Simulation summary

RPBE//rev-vdW-DF2 run on IrO(hexafluoroacetylacetonate) adsorbed on Ir(100), hfac: hexafluoroacetylacetonate (remark: the same calculation in rev-vdW-DF2 missed its lab check) finished: formation energy relative to Ir(s), H₂O(g), CH₄(g), HF(g) and H₂(g) = 12.92 eV
DD-r²SCAN run on wurtzite GaN, As substitutional on N neighboring a F substitutional on N, total magnetic moment 1 μB for q = +1 and 0 μB for q = 0 (remark: one charge is never the lowest (negative U)) finished: trap level Et − Ev (+/0) = 2.21 eV, trap depth Ec − Et (+/0) = 1.48 eV
r2SCAN meta-GGA run on amorphous In-Ga oxide (In:Ga = 1:5), O atom (bonded to 1 In and 2 Ga; 2.89 Å from the defect) at an O vacancy (charge 0; the missing O was bonded to 1 In and 2 Ga; nearest metals Ga at 1.4 Å, In at 2.0 Å, Ga at 2.7 Å, Ga at 2.9 Å and Ga at 3.3 Å) (remark: not checked against measurements; a learned potential made the glass; with the core hole its sign may differ) finished: O 1s BE shift (initial state only) vs. mean O BE of the defect-free film = -0.14 eV, initial-state O 1s core-level binding energy shift relative to the same atom in the defect-free structure = -0.13 eV
ωB97M-V//r²SCAN+rVV10 run on α-AlF3(01-12) at its fivefold site, ligand transfer F* + HCl → Cl* + HF, which hands Cl to a top Al atom (originally bonded to 5 F), 1.92 nm² cell (remark: not checked against measurements) finished: reactant adsorption energy before reaction (negative means binding) = -0.96 eV
r2SCAN meta-GGA run on amorphous InGaO_x (In/Ga = 3/1), O atom (bonded to 2 In and 1 Ga; 1.64 Å from the defect) at interstitial H (charge -1; as a hydroxyl; nearest metals Ga at 2.3 Å, Ga at 2.4 Å, In at 2.8 Å, In at 3.0 Å and In at 3.1 Å) (remark: such values missed their lab check; a learned potential made the glass; it may ionize in a larger cell; metals trap two of the electrons, and in HSE06 such forms are almost never as stable as charge +1) finished: electric quadrupole coupling constant C_Q of the O-17 nucleus = 3.53 MHz, asymmetry parameter of the nuclear quadrupole interaction = 0.77
r²SCAN+rVV10 run on clean (110) surface of molybdenum, band of the symmetric Mo-N stretch of N bonded to C and three Mo (mixed with the motion of the slab's own bonds; one mode per cell) at the reacting site after the step NMe2* → NMe* + CH3* (earlier: NMe2 is adsorbed alone), supercell cross-section 1.1 nm² (remark: such values missed their lab check in r2SCAN+rVV10; the product may have lower forms) finished: vibrational frequency in the harmonic approximation = 402 cm-1, harmonic wavenumber with deuterium substituted for hydrogen = 382 cm-1
r2SCAN meta-GGA run on aluminum (110) (clean starting surface, added chlorine coverage 4.4 nm⁻²), recoil ejection of Cl from the surface, PKA: outermost Cl with 1 Cl–Al bond to the surface, direction: outward normal, cell: 0.90 nm², temperature: 0 K finished: d(Cl–Al) for the bond to the surface before the kick = 2.14 Å, q(Cl) of the kicked atom (Bader partitioning, before recoil) = -0.82 e, mean Bader charge ⟨q_Al⟩ of its bonding partners before the recoil = 0.79 e
r2SCAN meta-GGA run on cassiterite (O₂Sn), Al substitutional on Sn neighboring a N substitutional on O, charge +4, C1 symmetry, local vibrational mode: the highest of 6 found about its light atoms (remark: its lab check passed, but had no case like this; the defect has a further local mode, which wasn't calculated) finished: isotopic shift in harmonic frequency on replacing the defect's ¹⁴N with ¹⁵N = -21.8 cm-1, Δω_harm (¹⁶O → ¹⁸O at an O site 1.26 Å from the defect N) = -23.0 cm-1
DFT (PBEsol) run on amorphous SiO₂ surface with 4.1 OH groups per nm², band of the Hf-N stretch of N bonded to two C and Hf (one mode per cell) at the reacting site after the step (O)2Hf(NEtMe)2* + H2O → (O)2Hf(NEtMe)(OH)* + HNEtMe (earlier: Hf(NEtMe)4 binds at O-H and loses NEtMe as HNEtMe, then the grafted group loses NEtMe as HNEtMe to another O-H), supercell cross-section 1.5 nm² (remark: such values missed their lab check in r2SCAN+rVV10; one small patch, and a learned potential made the glass; the product may have lower forms; less sure, as it couples to atoms that were held) finished: vibrational frequency in the harmonic approximation = 568 cm-1
DD-r²SCAN run on monoclinic Ga₂O₃, Re substitutional on Ga, Ga site, CN = 4 (O), d_avg = 1.84 Å, M = 0 μB (q = +4), 1 μB (q = +3), metastable at q = +3 (remark: one vibration describes it poorly; the host also self-traps holes; such barriers missed their lab check, and real ones can be far lower) finished: classical hole capture barrier at charge +3 from the configuration coordinate diagram = 0.01 eV, Eb (Marcus), hole capture, q = +3 = 0.00 eV
DD-PBE0 on HSE06 geometries run on ordered Hf₀.₅Zr₀.₅O₂ [Pc, no. 7], Y substitutional on Zr, polar o-phase, alternating Hf and Zr (001) layers, charge state +1, total spin S = 1, near-C1 point symmetry (remark: a lower, rearranged state exists) finished: integrated spin density summed over all Hf sites = -0.04 electrons, integrated spin density summed over all O sites = 2.07 electrons, integrated spin density summed over all Y sites = -0.01 electrons, integrated spin density summed over all Zr sites = -0.03 electrons
HISS run on O vacancy near the interface of SiO₂ on relaxed Si₀.₂₅Ge₀.₇₅(001), 0.1 Å into the Si0.25Ge0.75 from interface 1, total charge 0, reaction: Si-Si + H2 → Si-H + H-Si (remark: one path at one site in one model; may include a change elsewhere in the stack; not checked against measurements) finished: transition-state energy, ETS, with the bare neutral site and H₂ in the gas phase as the energy zero = 2.47 eV, FS energy referenced to the separated reactants, neutral site and gas-phase H₂ = 0.12 eV